DFT results

Q: What does r2SCAN meta-GGA give for the rubidium strontium ruthenium oxide RbSr₂RuO₅ (space group No. 71)?
A: The hole effective mass along a is 4.2 m_e, the hole effective mass along the b axis is 9.8 m_e and the effective mass of holes in the c direction is 31 m_e.

Q: What does r2SCAN meta-GGA give for CdHPO₃ (space group No. 148)?
A: The valence-band hole effective mass within the ab plane is 3.2 m_e and the effective mass of holes in the c direction is 3.5 m_e.

Q: What does r2SCAN meta-GGA give for Sc3AsO7 (space group C2221)?
A: The hole effective mass along a is 0.85 m_e, the effective mass of holes in the c direction is 2.1 m_e and the hole effective mass along the b axis is 2.7 m_e.

Q: What does r2SCAN+rVV10 give for NaLiY2Cl8 (space group Cmmm)?
A: The hole effective mass along a is 1.9 m_e, the hole effective mass along the b axis is 2.5 m_e and the effective mass of holes in the c direction is 2.6 m_e.

Q: What does r2SCAN+U give for BaCr(BO₃)₂ (space group No. 2)?
A: The effective mass of holes at 9° to the a-axis is 1.7 m_e, the m*_h (30° off [11̄0]) is 3.0 m_e and the hole effective mass m_h* at 13° from the (001) normal is 10 m_e.

Q: What does r2SCAN+rVV10 give for the sodium thallium indium bromide NaTl₂In₃Br₆ (space group No. 12)?
A: The m*_h (3° off [101̄]) is 0.45 m_e, the m*_h (5° off [101]) is 1.5 m_e and the hole effective mass along the b axis is 4.5 m_e.

Q: What does r2SCAN+rVV10 give for BaAg₂SiTeSe₃ (space group No. 1)?
A: The hole effective mass m_h* at 15° from the (001) normal is 0.27 m_e, the effective mass of holes at 19° to the b-axis is 0.34 m_e and the m*_h (17° off [101̄]) is 0.61 m_e.

Task: estimate the r2SCAN meta-GGA result for the barium zirconium nitride Ba₅Zr₂N₆ (space group No. 15).
Answer: effective mass of holes at 2° to the bc-plane normal 5.1 m_e, hole effective mass along the b axis 7.1 m_e and hole effective mass at 2° from the c axis 20 m_e

Q: What does r2SCAN meta-GGA give for YAlGeO₅ (space group No. 15)?
A: The m*_h (9° off [101]) is 1.5 m_e, the m*_h (12° off [101̄]) is 5.8 m_e and the hole effective mass along the b axis is 6.7 m_e.

Q: What does r2SCAN meta-GGA give for Ag2Cr2VS6 (space group C2/m)?
A: The hole effective mass along the b axis is 1.8 m_e, the hole effective mass at 13° from the c axis is 2.2 m_e and the effective mass of holes at 13° to the bc-plane normal is 4.6 m_e.

Q: What does r2SCAN+rVV10 give for C₂₄H₃₀Cl₂N₂O₆ (space group No. 2)?
A: The m*_h (3° off [111]) is 11 m_e, the effective mass of holes at 31° to the a-axis is 14 m_e and the m*_h (27° off [11̄0]) is 21 m_e.

Task: estimate the r2SCAN meta-GGA result for the platinum indium sulfide Pt₅In₂S₆ (space group No. 14).
Answer: effective mass of holes at 12° to the a-axis 0.12 m_e, hole effective mass along the b axis 0.36 m_e and hole effective mass m_h* at 12° from the (001) normal 0.47 m_e

Q: What does r2SCAN+U give for the cobalt palladium rhodium oxide Co₂PdRhO₆ (space group No. 146)?
A: The valence-band hole effective mass within the ab plane is 3.6 m_e and the effective mass of holes in the c direction is 1.4 m_e.

Task: estimate the r2SCAN meta-GGA result for Ba₄B₂ON₄ (space group No. 64).
Answer: effective mass of holes in the c direction 1.1 m_e and hole effective mass along the b axis 1.1 m_e

Q: What does r2SCAN meta-GGA give for YbO(OH) (space group No. 62)?
A: The hole effective mass along the b axis is 1.9 m_e, the hole effective mass along a is 4.5 m_e and the effective mass of holes in the c direction is 20 m_e.

Task: estimate the r2SCAN+rVV10 result for C₂₂H₃₂N₂NiO₁₀ (space group No. 1).
Answer: effective mass of holes at 16° to the a-axis 13 m_e, m*_h (16° off [011̄]) 24 m_e and effective mass of holes at 18° to the b-axis 40 m_e